Computed values

1. KTaO3 (No. 221): revPBE highest vibrational frequency at Γ including longitudinal-transverse optical splitting 739 1/cm
2. Nb2CAs MAX phase: PBE+D3 (remark: the same as without the splitting, since it is a metal in PBE+D3) highest vibrational frequency at Γ including longitudinal-transverse optical splitting 628 1/cm
3. cubic AlP: r²SCAN+D4 highest vibrational frequency at Γ including longitudinal-transverse optical splitting 505 1/cm, νLO(Γ) 505 1/cm; vs experiment: zone-centre LO phonon 15 THz, or 500 cm⁻¹ (cubic)
4. RbFeMo2O8 (No. 164): r²SCAN+D3 (remark: D3 may have made this false; with HSE06's ε∞) highest vibrational frequency at Γ including longitudinal-transverse optical splitting 972 1/cm
5. 3C-AlN: GGA-PBE highest vibrational frequency at Γ including longitudinal-transverse optical splitting 869 1/cm, νLO(Γ) 869 1/cm; vs experiment: zone-centre LO phonon 902 cm⁻¹ (zincblende)
6. NaNO2 (Imm2): BLYP highest vibrational frequency at Γ including longitudinal-transverse optical splitting 1284 1/cm
7. rhombohedral Bi2Te3 (R-3m): r²SCAN+D4 highest vibrational frequency at Γ including longitudinal-transverse optical splitting 146 1/cm
8. cadmoselite (CdSe): r²SCAN+D3 highest vibrational frequency at Γ including longitudinal-transverse optical splitting 207 1/cm; vs experiment: zone-centre LO phonon 218 cm⁻¹ (hexagonal, infrared lattice spectra)
9. inverse spinel MgFe2O4 (No. 74): GGA-PBEsol (remark: the same as without the splitting, since it is a metal in PBEsol) highest vibrational frequency at Γ including longitudinal-transverse optical splitting 626 1/cm
10. wurtzite ZnO (P63mc): GGA-PBE highest vibrational frequency at Γ including longitudinal-transverse optical splitting 519 1/cm; vs experiment: zone-centre LO phonon 579 cm⁻¹ (wurtzite, E1, Raman)
11. rock-salt CoO: PBEsol+U, on the crystal relaxed again in that, with a U of 3.32 eV on Co highest vibrational frequency at Γ including longitudinal-transverse optical splitting 530 1/cm, νLO(Γ) 530 1/cm; vs experiment: zone-centre LO phonon 546 cm⁻¹
12. CuFeS2 (No. 122): PBE+U (remark: the same as without the splitting, since it is a metal in PBE+U) highest vibrational frequency at Γ including longitudinal-transverse optical splitting 317 1/cm